formula; symmetry; theory; ΔH_f [eV per atom]
NbO2PSr; P4/mmm; RPA@r²SCAN; -2.03